First-principles data

## Nb2Te9 (P-1), temperature: 300, bands: hse06, carriers: holes, doping: 19
AMSET without the carriers' screening of phonons (r2SCAN's bands fitted to HSE06's, with spin-orbit coupling) results
μh (AMSET, 300 K): 10 cm²/Vs
AMSET-calculated p-type mobility at 300 K along the axis with the second-highest mobility: 9 cm²/Vs
polar optical phonon (POP) fraction of intrinsic hole scattering at 300 K: 96 %
Fröhlich scattering rate for holes in the pristine material at 300 K: 79.5 per ps
AMSET-calculated mobility at 300 K for a hole concentration of 10¹⁹ cm⁻³: 8 cm²/Vs
AMSET electrical conductivity at 300 K for a hole concentration of 10¹⁹ cm⁻³: 12 S/cm

## ZnIn2SnO6 (R3), temperature: 300, carriers: holes, doping: 19
AMSET, without screening, in r2SCAN with spin-orbit coupling results
μh (AMSET, 300 K): 3.3 cm²/Vs
AMSET-predicted Seebeck coefficient α at nh = 10¹⁹ cm⁻³ and T = 300 K: 524 μV K⁻¹
maximum p-type power factor at 300 K from AMSET: 6.1 μW/(cm K²)